formula & system & method & remark & ⁷¹Ga quadrupole coupling constant (C_Q) [MHz] \\
\hline
a-InGaZnO$_{4}$ obtained at a quenching rate of 270 K ps⁻¹ & Ga atom (bonded to 4 O; 3.58 Å from the defect) at an O vacancy (charge 0; the missing O was bonded to 1 In and 2 Zn; nearest metals Zn at 1.7 Å, Zn at 1.7 Å, In at 2.5 Å, Ga at 3.6 Å and Zn at 3.6 Å) & HSE06 on r2SCAN geometries & such values missed their lab check; a learned potential made the glass & -9.4 \\
amorphous Ga2O3 & Ga atom (bonded to 5 O; 3.98 Å from the defect) at interstitial H (charge -1; as a hydroxyl; nearest metals Ga at 2.4 Å, Ga at 2.7 Å, Ga at 2.8 Å, Ga at 2.9 Å and Ga at 3.1 Å) & LAK on r2SCAN geometries & such values missed their lab check; a learned potential made the glass; metals trap two of the electrons, and in HSE06 such forms are almost never as stable as charge +1 & 24.9 \\